{"compound": "gas-phase ion-pair formation e⁻ + SbCl2(NEtMe) → SbCl2⁻ + NEtMe⁺ (rearranged) + e⁻", "method": "PBE0-D3(BJ)//ωB97X-D3(BJ)", "remark": "not checked against measurements; a ground state's spin is unsure", "thermochemical onset at 0 K [eV]": 5.76}
{"compound": "Mn(SiH3)(CO)4⁻ formation through loss of neutral CO in DEA to gaseous Mn(SiH3)(CO)5", "method": "B2GP-PLYP-D3(BJ)//ωB97X-D3(BJ)", "remark": "not checked against measurements", "thermochemical onset at 0 K [eV]": -1.00}
{"compound": "the gas-phase dissociative ionization e⁻ + BMe2(tBu) → BMe(tBu) + CH3⁺ + 2 e⁻", "method": "r²SCAN-D4//ωB97X-D3(BJ)", "remark": "not checked against measurements", "thermochemical onset at 0 K [eV]": 14.21}
{"compound": "ion-pair process e⁻ + Cr(CO)4(OH2) → [Cr(CO)3(OH2)]⁻ + [CO]⁺ + e⁻ (gas phase)", "method": "PBE0-D3(BJ)//ωB97X-D3(BJ)", "remark": "not checked against measurements; a ground state's spin is unsure", "thermochemical onset at 0 K [eV]": 14.77}
{"compound": "gas-phase dissociative ionization of CoCl2(thf) forming THF⁺ and neutral CoCl2 plus 2 e⁻", "system": "thf: tetrahydrofuran", "method": "PBE0-D3(BJ)//ωB97X-D3(BJ)", "remark": "not checked against measurements", "thermochemical onset at 0 K [eV]": 10.04}
{"compound": "the gas-phase dissociative electron attachment e⁻ + NbF5(py) → NbF4(py) + F⁻", "system": "py: pyridine", "method": "r²SCAN-D4//ωB97X-D3(BJ)", "remark": "not checked against measurements", "thermochemical onset at 0 K [eV]": 2.28}
{"compound": "gas-phase dissociative ionization e⁻ + Sc(NMe2)2(OH) → Sc(NMe2)2⁺ + OH + 2 e⁻", "method": "r²SCAN-D4//ωB97X-D3(BJ)", "remark": "not checked against measurements", "thermochemical onset at 0 K [eV]": 10.62}
{"compound": "gas-phase dissociative ionization e⁻ + ScCl3(thf) → ScCl2(thf)⁺ + Cl + 2 e⁻", "system": "thf: tetrahydrofuran", "method": "B2GP-PLYP-D3(BJ)//ωB97X-D3(BJ)", "remark": "not checked against measurements", "thermochemical onset at 0 K [eV]": 11.09}